Relaxed structures from a DFT study of these cases:
- a Ga vacancy with added H near the interface of amorphous HfO2 on amorphous InGaZnO4
- a Ga vacancy near the interface of amorphous HfO2 on amorphous InGaZnO4

They can include metastable forms and reference structures, such as a clean host or a free molecule. Learned potentials proposed many of the starting structures, and made any amorphous part.

A periodic cell (Ga19Hf40In20O160Zn20, charge -1), relaxed in r2SCAN:
259
Lattice="11 0 0 0 11 0 0 0 26.3517" pbc="T T T"
O 7.877 1.033 0.045
O 6.037 8.384 0.104
In 1.706 9.29 0.262
O 5.156 0.081 0.472
O 4.371 5.685 0.459
Ga 0.838 4.325 0.721
O 3.423 8.25 0.682
In 9.529 2.123 0.894
O 10.334 5.57 0.892
Zn 5.178 2.017 1.005
O 0.181 7.941 1.139
O 7.587 9.771 1.531
Zn 6.941 7.466 1.581
O 7.151 5.399 1.681
In 4.813 9.563 1.825
In 1.847 1.025 1.92
In 9.659 9.568 1.85
O 0.713 10.279 1.851
Zn 7.228 0.598 2.032
O 0.731 2.839 2.005
O 1.803 5.366 1.983
O 3.618 2.139 2.222
Ga 8.958 5.497 2.238
In 3.599 6.593 2.202
O 6.598 2.433 2.319
O 8.747 7.447 2.291
Ga 0.617 6.76 2.498
O 9.245 0.819 2.608
O 9.186 3.642 2.653
O 5.327 7.739 2.775
Zn 2.893 3.763 2.904
Zn 6.127 4.212 2.901
O 3.159 10.417 2.852
O 1.946 7.822 3.152
O 5.79 10.877 3.361
O 4.442 4.891 3.459
O 10.407 5.921 3.645
Ga 1.553 9.612 3.595
Zn 4.156 0.909 3.752
Zn 8.051 2.457 3.813
In 0.052 3.839 3.803
O 10.281 9.306 3.918
O 1.179 0.605 4.096
O 7.602 6.029 4.514
In 9.063 7.633 4.497
In 10.129 0.405 4.582
O 1.941 4.04 4.59
In 5.736 7.224 4.748
Ga 6.751 10.421 4.836
O 6.667 3.324 4.966
O 3.628 6.842 4.976
O 7.234 8.698 4.988
O 8.067 0.773 5.129
O 10.177 2.643 5.221
O 3.628 1.746 5.401
In 3.601 4.822 5.549
O 1.968 9.421 5.468
Ga 7.202 4.832 5.856
Zn 5.326 2.209 6.042
In 1.925 0.612 6.135
O 5.817 0.168 6.246
Ga 2.929 8.017 6.159
O 5.579 5.615 6.297
O 9.905 7.528 6.42
O 10.87 10.798 6.475
O 4.677 8.559 6.693
Zn 0.328 8.848 6.77
Ga 7.673 1.097 6.99
Ga 10.619 3.052 6.971
O 8.317 4.911 7.314
O 1.768 7.392 7.424
Ga 4.703 10.255 7.447
O 0.043 4.773 7.483
Ga 9.73 6.113 7.528
O 0.981 1.941 7.611
O 6.426 2.356 7.633
O 3.249 4.435 7.58
Zn 5.48 7.025 7.641
O 9.142 2.191 7.746
O 8.345 10.606 7.778
O 2.97 10.72 7.812
Zn 1.74 5.578 8.106
In 10.252 0.324 8.459
O 7.139 7.301 8.565
O 0.481 9.548 8.764
In 7.794 3.522 8.885
O 5.718 10.587 8.909
In 7.322 9.269 8.982
Zn 2.105 2.244 9.084
Ga 4.207 4.553 9.225
O 4.463 6.486 9.156
O 10.025 6.734 9.281
Zn 5.536 1.454 9.45
Ga 2.283 9.86 9.479
O 3.966 2.684 9.604
O 6.05 4.537 9.893
Ga 0.007 8.161 9.941
O 3.877 8.985 9.941
O 9.013 9.884 10.097
O 2.508 5.374 10.173
O 10.119 1.21 10.333
O 7.193 2.02 10.26
O 2.113 0.436 10.419
In 6.284 6.623 10.446
Ga 3.236 7.204 10.463
O 8.829 4.043 10.648
O 1.656 8.181 10.629
O 1.444 2.886 10.822
Ga 9.495 5.695 10.799
O 6.5 8.779 10.991
O 9.77 9.083 11.068
Ga 4.952 9.866 11.202
O 5.148 0.679 11.336
In 8.387 0.734 11.318
Zn 0.614 1.175 11.476
In 3.449 1.807 11.555
Ga 1.557 4.523 11.615
O 0.108 5.806 11.64
O 8.073 6.557 11.573
Zn 7.02 3.449 11.666
O 4.532 6.686 11.835
In 8.223 8.498 12.518
O 3.196 3.803 12.596
O 4.187 9.448 12.833
Ga 4.37 5.181 12.872
O 7.785 10.504 12.895
O 8.009 2.13 12.954
O 6.085 4.427 13.049
O 0.251 1.584 13.298
O 2.92 1.103 13.444
In 9.818 3.082 13.361
O 10.165 8.025 13.392
O 0.768 4.137 13.468
O 2.051 6.5 13.614
Zn 5.26 8.124 13.569
Zn 7.445 5.801 13.673
Hf 0.096 6.243 13.723
O 9.268 5.076 13.801
O 7.005 7.633 13.908
Zn 0.068 9.384 14.229
Hf 1.939 2.598 14.262
Zn 3.19 10.253 14.254
Hf 7.228 0.694 14.473
O 4.416 5.639 14.667
O 1.833 8.765 14.949
O 5.97 2.199 15.147
Hf 2.96 6.999 15.356
O 4.586 8.22 15.43
O 0.312 10.761 15.427
O 9.403 2.889 15.452
Hf 5.514 4.135 15.468
O 8.675 0.311 15.596
O 7.227 5.168 15.64
O 3.532 2.982 15.693
O 10.639 6.196 15.732
O 5.904 10.674 15.651
O 1.015 2.308 16.009
Hf 9.231 4.741 16.081
O 3.16 10.904 16.095
O 2.126 5.376 16.281
Hf 10.226 1.218 16.427
Hf 4.595 1.218 16.5
Hf 5.852 8.918 16.823
O 7.575 7.986 16.934
Hf 1.31 9.682 16.857
O 2.41 7.825 17.28
O 10.815 8.21 17.304
Hf 1.996 3.486 17.426
O 5.462 4.26 17.431
O 10.971 4.321 17.417
Hf 0.773 6.388 17.559
O 8.428 4.746 17.898
O 10.572 10.683 17.867
O 5.12 7.332 17.951
O 5.872 1.396 18.05
O 9.425 2.012 18.173
O 3.495 2.211 18.175
Hf 6.728 6.025 18.203
Hf 9.044 8.693 18.227
O 5.137 9.849 18.538
O 2.296 10.3 18.452
O 7.981 10.366 18.599
O 2.156 5.122 18.785
O 1.097 2.293 18.885
Hf 3.533 8.498 19.097
Hf 5.226 3.146 19.198
Hf 9.992 3.792 19.193
O 10.636 6.016 19.304
O 8.09 7.154 19.25
Hf 9.64 0.504 19.551
Hf 2.51 0.927 19.684
Hf 6.318 0.198 19.77
O 5.861 5.215 19.769
O 1.648 7.758 19.77
O 9.982 8.775 20.046
O 6.853 2.444 20.166
O 4.536 1.267 20.361
O 8.678 4.726 20.446
Hf 1.392 5.742 20.517
O 0.457 0.179 20.596
O 9.668 2.246 20.685
O 4.277 7.555 20.697
O 3.002 9.904 20.679
O 4.14 3.785 20.81
O 8.13 0.148 20.932
O 0.379 4.066 20.877
Hf 9.275 6.636 20.907
Hf 0.771 9.132 21.086
O 2.257 1.95 21.485
O 5.995 9.884 21.451
Hf 4.691 5.666 21.623
Hf 7.63 3.516 21.688
O 0.152 6.989 21.821
Hf 0.342 2.22 21.866
O 7.935 7.772 21.886
O 2.586 5.932 22.086
Hf 4.133 2.302 22.347
O 6.538 5.151 22.294
Hf 4.176 9.205 22.281
Hf 7.926 9.735 22.377
O 2.065 8.686 22.65
O 10.091 9.522 22.59
O 8.951 5.547 22.834
O 4.06 0.203 22.859
O 6.198 2.4 22.857
O 5.099 7.345 23.12
O 8.785 2.812 23.212
O 4.168 4.248 23.237
O 0.583 0.784 23.465
Hf 1.518 6.967 23.508
O 0.424 3.359 23.55
Hf 7.244 6.68 23.565
O 8.51 0.086 24.005
O 7.256 8.741 24.111
O 3.258 2.088 24.327
Hf 9.702 4.377 24.323
Hf 10.392 10.393 24.391
Hf 7.34 1.942 24.523
O 3.958 9.237 24.523
O 6.112 0.286 24.577
O 0.084 5.986 24.632
O 2.935 6.315 24.752
Hf 4.114 0.213 24.89
O 5.884 5.806 24.905
O 0.594 8.597 24.913
Hf 1.193 2.033 25.006
Hf 3.979 4.324 25.203
O 8.476 6.338 25.24
Hf 4.58 7.384 25.322
O 8.206 3.585 25.532
O 5.538 3.057 25.757
Hf 7.255 9.995 25.782
O 10.788 0.776 25.936
O 10.716 3.309 25.94
Hf 10.128 7.24 25.886
O 9.284 9.233 25.922
O 2.235 3.662 26.032
O 2.366 0.346 26.129
Zn 6.813 4.745 26.25

A periodic cell (Ga19Hf40In20O160Zn20, charge -1), relaxed in r2SCAN:
259
Lattice="11 0 0 0 11 0 0 0 26.3517" pbc="T T T"
O 7.9 1.043 0.03
O 6.038 8.348 0.109
In 1.711 9.274 0.239
O 5.208 0.046 0.426
O 4.37 5.644 0.399
O 3.429 8.226 0.638
Ga 0.818 4.297 0.67
O 10.315 5.519 0.79
In 9.587 2.047 0.916
Zn 5.229 1.988 0.977
O 0.179 7.893 1.141
O 7.612 9.77 1.514
Zn 6.906 7.377 1.578
O 7.143 5.34 1.661
In 1.882 1.021 1.839
In 4.888 9.526 1.793
O 0.693 2.776 1.918
In 9.668 9.477 1.872
O 0.742 10.245 1.861
O 1.791 5.329 1.964
Zn 7.269 0.577 2.079
In 3.62 6.549 2.132
O 3.634 2.165 2.164
Ga 8.974 5.448 2.153
O 6.582 2.373 2.35
O 8.713 7.376 2.28
Ga 0.655 6.761 2.53
O 9.202 3.613 2.592
O 9.247 0.825 2.694
O 3.239 10.495 2.696
O 5.299 7.693 2.788
Zn 2.973 3.785 2.889
Zn 6.205 4.147 2.978
O 2.017 7.808 3.135
O 5.84 10.818 3.4
O 4.511 4.89 3.49
Ga 1.764 9.635 3.533
O 10.418 5.872 3.595
Zn 4.263 0.965 3.682
In 0.067 3.78 3.736
Zn 8.221 2.365 3.869
O 10.187 9.21 3.925
O 1.207 0.564 4.093
O 1.948 3.926 4.539
O 7.517 5.882 4.548
In 8.999 7.512 4.502
In 10.212 0.226 4.657
In 5.653 7.037 4.762
Ga 6.794 10.279 4.856
O 6.8 3.145 5.003
O 7.159 8.53 4.975
O 10.158 2.566 5.138
O 3.567 6.695 5.085
O 8.192 0.511 5.267
O 2.44 9.563 5.28
O 3.77 1.793 5.374
In 3.537 4.671 5.632
Ga 7.199 4.682 5.922
In 2.08 0.567 6.069
Zn 5.493 2.042 6.092
Ga 2.93 8.035 6.129
O 5.928 0.014 6.319
O 5.533 5.368 6.413
O 9.794 7.418 6.419
O 0.06 10.562 6.604
O 4.71 8.378 6.745
Ga 10.661 3.058 6.867
Ga 7.818 0.887 7.1
Zn 0.116 8.669 7.123
O 0.101 4.764 7.371
O 8.309 4.764 7.37
O 1.694 7.556 7.366
O 1.056 1.925 7.475
Ga 4.847 10.055 7.477
Ga 9.689 6.011 7.575
O 6.56 2.149 7.725
O 9.257 2.115 7.69
O 3.091 4.378 7.69
Zn 5.539 6.901 7.724
O 3.127 10.692 7.746
O 8.537 10.557 8.139
Zn 1.696 5.803 8.223
In 10.492 0.441 8.494
O 7.115 7.262 8.738
Zn 2.252 2.709 8.765
In 7.941 3.341 9
Ga 4.551 4.406 9.03
O 5.752 10.302 9.017
O 4.512 6.229 9.203
O 10.063 6.796 9.167
In 7.551 9.157 9.309
O 0.505 9.644 9.323
Ga 2.305 10.167 9.327
O 4.168 2.626 9.412
Zn 5.69 1.251 9.462
O 6.235 4.405 9.99
O 2.031 6.014 10.139
O 3.419 8.934 10.116
O 2.083 0.7 10.258
O 10.145 1.393 10.283
O 7.282 1.885 10.417
O 9.057 4.184 10.532
O 1.724 3.218 10.576
Ga 9.413 5.994 10.618
In 6.128 6.558 10.57
O 9.041 9.411 10.84
Ga 2.684 7.496 11.047
O 6.284 8.712 11.131
Ga 10.941 9.281 11.14
Ga 4.78 9.819 11.208
O 5.037 0.607 11.254
In 3.438 1.85 11.385
Ga 1.391 4.799 11.355
In 8.653 0.627 11.47
Zn 0.661 1.345 11.523
O 8.005 6.639 11.61
Zn 6.675 3.235 11.77
O 10.769 5.59 11.887
O 4.235 6.726 11.941
O 1.074 8.001 11.877
O 10.847 10.704 12.336
In 9.646 3.658 12.508
In 8.02 8.659 12.628
O 3.839 3.377 12.744
O 3.891 9.434 12.784
O 8.19 2.251 12.91
O 0.428 2.771 12.906
Ga 4.019 5.181 12.908
O 6.117 4.573 13.064
O 2 5.114 13.131
O 7.72 10.692 13.09
O 2.572 1.146 13.312
Zn 5.004 8.078 13.479
Zn 7.461 5.945 13.613
O 9.942 8.236 13.572
Hf 0.119 6.681 13.679
O 9.259 5.161 13.881
O 6.785 7.697 13.925
Hf 2.137 2.919 14.021
Zn 10.754 10.098 14.167
Zn 3.068 10.433 14.245
Hf 7.816 0.995 14.645
O 1.881 7.48 14.626
O 4.381 5.668 14.668
O 1.552 8.903 14.886
O 6.18 2.266 15.049
Hf 5.627 4.161 15.23
O 9.436 0.099 15.323
O 4.491 8.402 15.348
O 9.146 2.62 15.525
O 0.914 0.006 15.646
O 3.656 2.997 15.629
O 7.246 5.279 15.649
O 10.689 6.036 15.606
O 1.037 2.639 15.69
O 6.545 10.869 15.843
Hf 9.22 4.567 15.933
O 3.891 10.836 15.987
Hf 3.492 6.827 16.081
O 2.169 5.273 16.256
Hf 4.889 1.393 16.443
Hf 10.578 1.383 16.527
Hf 5.74 9.24 16.656
O 7.295 8.007 16.999
Hf 1.017 9.541 16.961
O 10.579 8.038 17.228
Hf 2.105 3.424 17.274
O 5.507 4.226 17.271
O 2.19 7.777 17.34
O 10.898 4.193 17.363
Hf 0.643 6.234 17.401
O 4.771 7.183 17.654
O 8.405 4.749 17.799
O 10.452 10.557 17.849
Hf 6.728 6.022 17.965
O 5.988 1.425 18.102
O 9.405 1.962 18.169
O 3.595 2.268 18.155
Hf 8.887 8.655 18.196
O 1.117 1.891 18.315
O 2.317 10.228 18.284
O 5.141 9.769 18.556
O 7.92 10.363 18.629
O 2.103 5.045 18.702
Hf 5.286 3.216 19.142
Hf 9.857 3.785 19.142
Hf 3.447 8.514 19.07
O 10.59 5.975 19.232
O 8.021 7.09 19.185
Hf 9.565 0.464 19.528
Hf 2.558 0.856 19.546
O 5.796 5.287 19.587
Hf 6.295 0.186 19.79
O 1.606 7.776 19.814
O 9.898 8.709 20.01
O 6.861 2.508 20.192
O 4.546 1.248 20.325
O 8.607 4.726 20.387
Hf 1.337 5.71 20.41
O 0.41 0.139 20.518
O 4.26 7.581 20.637
O 2.995 9.944 20.593
O 9.645 2.222 20.658
O 4.163 3.792 20.744
O 0.395 3.954 20.681
Hf 9.22 6.628 20.837
O 8.091 0.147 20.958
Hf 0.668 9.112 21.08
O 2.228 1.939 21.292
Hf 4.661 5.681 21.519
O 5.973 9.858 21.466
Hf 7.628 3.539 21.726
Hf 0.325 2.176 21.807
O 0.089 6.916 21.781
O 7.923 7.758 21.872
O 2.548 5.905 21.983
O 6.484 5.176 22.203
Hf 4.144 9.197 22.241
Hf 4.116 2.299 22.262
Hf 7.885 9.719 22.393
O 2.032 8.665 22.588
O 10.072 9.483 22.57
O 4.026 0.204 22.812
O 6.17 2.419 22.849
O 8.878 5.439 22.771
O 5.058 7.345 23.069
O 8.789 2.748 23.214
O 4.129 4.244 23.16
O 0.576 0.75 23.412
Hf 1.508 6.922 23.427
O 0.419 3.338 23.468
Hf 7.216 6.656 23.524
O 8.51 0.033 24.013
O 7.207 8.711 24.107
O 3.234 2.092 24.255
Hf 9.674 4.36 24.306
Hf 10.393 10.357 24.38
O 6.121 0.271 24.529
Hf 7.33 1.943 24.515
O 3.957 9.242 24.48
O 0.079 5.96 24.564
O 2.931 6.303 24.69
Hf 4.125 0.219 24.841
Hf 1.178 2.018 24.938
O 5.865 5.789 24.851
O 0.603 8.572 24.892
Hf 3.951 4.296 25.121
O 8.494 6.354 25.155
Hf 4.57 7.379 25.268
O 8.134 3.633 25.461
O 5.503 3.021 25.709
Hf 10.143 7.215 25.842
Hf 7.257 9.989 25.773
O 10.82 0.722 25.91
O 10.684 3.252 25.877
O 9.287 9.198 25.908
O 2.201 3.659 25.962
O 2.385 0.34 26.083
Zn 6.722 4.716 26.244

A periodic cell (Ga19Hf40In20O160Zn20, net moment 1 μB), relaxed in r2SCAN:
259
Lattice="11 0 0 0 11 0 0 0 26.3517" pbc="T T T"
O 7.86 1.038 0.054
O 6.054 8.383 0.097
In 1.727 9.307 0.231
O 4.383 5.695 0.434
O 5.179 0.076 0.46
Ga 0.87 4.337 0.715
O 3.442 8.26 0.665
In 9.513 2.164 0.882
O 10.369 5.589 0.886
Zn 5.237 2.013 0.999
O 0.211 7.955 1.118
O 7.613 9.774 1.532
Zn 6.982 7.493 1.585
O 7.18 5.417 1.696
In 4.851 9.564 1.824
In 9.692 9.564 1.849
O 0.746 10.291 1.835
In 1.884 1.042 1.91
O 0.764 2.851 1.989
O 1.845 5.369 1.979
Zn 7.264 0.588 2.087
O 3.664 2.152 2.204
Ga 8.995 5.509 2.242
In 3.643 6.601 2.198
O 8.784 7.455 2.303
O 6.627 2.42 2.357
Ga 0.658 6.772 2.475
O 9.262 0.842 2.62
O 9.222 3.656 2.651
O 5.37 7.744 2.777
O 3.207 10.439 2.822
Zn 2.949 3.774 2.899
Zn 6.184 4.206 2.91
O 1.994 7.825 3.132
O 5.841 10.859 3.42
O 4.503 4.895 3.467
O 10.462 5.935 3.64
Ga 1.617 9.618 3.569
Zn 4.219 0.931 3.727
In 0.11 3.854 3.789
Zn 8.124 2.465 3.861
O 10.338 9.296 3.91
O 1.24 0.622 4.075
O 7.685 5.996 4.547
In 9.13 7.62 4.518
In 10.19 0.403 4.555
O 2.002 4.026 4.589
In 5.815 7.199 4.748
Ga 6.806 10.402 4.893
O 6.746 3.298 5.035
O 3.709 6.862 4.968
O 7.299 8.676 5.001
O 8.146 0.722 5.214
O 10.199 2.654 5.194
O 3.735 1.715 5.414
O 2.077 9.438 5.432
In 3.661 4.843 5.544
Ga 7.27 4.821 5.911
In 2.034 0.579 6.101
Zn 5.414 2.178 6.099
Ga 3.037 8.048 6.157
O 5.659 5.638 6.334
O 5.95 0.115 6.383
O 10.956 10.774 6.416
O 9.928 7.528 6.473
Zn 0.397 8.823 6.745
O 4.777 8.529 6.758
Ga 10.668 3.069 6.931
Ga 7.724 1.026 7.077
O 0.106 4.781 7.412
O 8.353 4.914 7.412
O 1.839 7.438 7.389
O 1.016 1.919 7.59
O 3.306 4.465 7.56
Ga 9.789 6.103 7.577
Ga 4.832 10.183 7.585
O 6.496 2.32 7.717
Zn 5.615 7.025 7.715
O 9.212 2.204 7.768
O 3.073 10.686 7.804
O 8.475 10.606 7.981
Zn 1.778 5.623 8.069
In 10.407 0.404 8.363
O 7.232 7.305 8.721
O 0.483 9.577 8.716
In 7.892 3.508 8.976
Zn 2.16 2.179 9.072
O 5.846 10.529 9.071
Ga 4.228 4.558 9.227
O 4.562 6.448 9.22
In 7.615 9.239 9.215
O 10.239 6.641 9.338
Zn 5.553 1.471 9.445
Ga 2.291 9.808 9.417
O 3.975 2.702 9.587
O 3.892 8.958 9.904
O 6.147 4.496 9.996
Ga 10.893 8.309 9.967
O 2.469 5.418 10.053
O 2.156 0.417 10.319
O 10.049 0.853 10.345
O 7.196 2.062 10.323
Ga 3.241 7.215 10.47
In 6.334 6.574 10.557
O 1.613 8.21 10.568
O 9.199 3.941 10.685
O 9.33 9.036 10.65
O 1.344 2.796 10.813
Ga 9.712 5.687 10.859
O 6.539 8.824 11.059
Ga 4.971 9.933 11.098
O 5.122 0.762 11.357
In 8.319 0.757 11.397
Zn 0.646 0.971 11.397
Ga 1.7 4.452 11.501
In 3.405 1.853 11.613
O 8.224 6.447 11.642
Zn 6.633 3.383 11.749
O 0.211 5.543 11.922
O 4.565 6.752 11.863
O 3.375 3.91 12.238
In 8.219 8.543 12.405
In 9.817 3.172 12.64
O 4.282 9.499 12.764
O 7.869 2.23 12.943
Ga 4.165 5.35 13.033
O 8.022 10.579 13.036
O 10.653 1.247 13.081
O 6.046 4.575 13.141
O 2.472 0.906 13.219
O 0.024 7.814 13.366
O 0.884 3.673 13.515
O 2.359 6.288 13.527
Zn 5.363 8.18 13.497
Zn 7.704 5.798 13.659
O 7.097 7.612 13.819
O 9.42 4.735 13.92
O 10.008 8.55 13.857
Zn 10.057 10.574 14.008
Hf 0.489 5.648 14.112
Zn 3.11 10.161 14.092
Hf 1.35 1.923 14.513
Hf 7.293 1.003 14.653
O 4.41 5.56 14.893
O 1.89 8.727 14.905
O 5.549 2.236 15.036
O 0.485 0.193 15.434
Hf 5.779 4.223 15.371
Hf 3.042 7.111 15.39
O 4.694 8.275 15.366
O 8.759 10.887 15.481
O 7.42 5.248 15.628
O 8.317 2.424 15.703
O 5.972 10.836 15.748
O 2.766 2.584 15.785
O 10.337 6.034 15.806
O 10.949 2.722 15.864
O 1.733 5.511 15.913
O 3.167 10.817 15.967
Hf 9.236 4.315 16.132
Hf 4.457 1.236 16.498
Hf 9.864 1.137 16.594
Hf 1.291 9.688 16.699
Hf 5.875 9.03 16.814
O 7.534 8.001 16.925
O 10.788 8.236 17.164
O 5.48 4.271 17.325
O 2.38 7.769 17.251
Hf 1.771 3.386 17.453
Hf 0.606 6.395 17.46
O 10.885 4.328 17.603
O 10.435 10.606 17.821
O 8.36 4.648 17.911
O 5.096 7.398 17.904
O 5.809 1.45 18.017
Hf 6.749 6.085 18.14
O 3.452 2.303 18.216
Hf 9.029 8.735 18.154
O 9.268 1.966 18.319
O 2.252 10.255 18.328
O 5.068 9.911 18.519
O 7.899 10.367 18.543
O 1.006 2.013 18.636
O 2.112 5.121 18.593
Hf 3.523 8.488 19.028
Hf 5.208 3.207 19.126
O 8.114 7.169 19.215
Hf 9.832 3.767 19.28
O 10.585 6.107 19.308
Hf 6.282 0.245 19.735
Hf 9.651 0.396 19.659
Hf 2.523 0.841 19.663
O 5.835 5.28 19.693
O 1.644 7.768 19.736
O 9.963 8.968 19.98
O 6.815 2.477 20.151
O 4.517 1.258 20.346
Hf 1.376 5.758 20.396
O 8.618 4.748 20.511
O 0.506 0.174 20.599
O 2.968 9.92 20.617
O 0.397 4.031 20.73
O 4.253 7.58 20.661
O 9.675 2.193 20.761
O 4.156 3.816 20.775
O 8.083 0.157 20.916
Hf 9.246 6.652 20.918
Hf 0.779 9.122 21.059
O 2.25 1.995 21.371
O 5.967 9.907 21.438
Hf 4.671 5.698 21.582
Hf 7.528 3.511 21.724
O 0.141 7.008 21.763
Hf 0.363 2.233 21.874
O 7.905 7.808 21.86
O 2.543 5.918 22
Hf 4.108 2.319 22.305
O 6.512 5.181 22.272
Hf 4.167 9.211 22.253
Hf 7.884 9.76 22.389
O 2.07 8.675 22.614
O 10.065 9.549 22.566
O 4.013 0.212 22.831
O 6.146 2.398 22.86
O 8.948 5.614 22.851
O 5.087 7.368 23.09
O 4.147 4.271 23.202
O 8.693 2.883 23.262
O 0.596 0.803 23.447
O 0.39 3.389 23.522
Hf 1.52 6.948 23.461
Hf 7.24 6.705 23.556
O 8.499 0.101 24.008
O 7.249 8.746 24.111
O 3.248 2.11 24.284
Hf 9.676 4.408 24.352
Hf 10.383 10.409 24.375
O 3.956 9.253 24.505
O 6.106 0.29 24.556
Hf 7.29 1.98 24.576
O 0.083 6.006 24.606
O 2.945 6.323 24.706
Hf 4.11 0.231 24.86
O 5.885 5.813 24.878
O 0.597 8.615 24.886
Hf 1.189 2.051 25.001
Hf 3.995 4.332 25.17
O 8.479 6.327 25.254
Hf 4.578 7.402 25.311
O 8.229 3.586 25.625
O 5.559 3.042 25.721
Hf 7.255 10.013 25.786
O 10.774 0.8 25.914
O 10.737 3.335 25.927
Hf 10.143 7.26 25.873
O 9.287 9.24 25.909
O 2.253 3.677 26.004
O 2.369 0.38 26.105
Zn 6.842 4.817 26.25
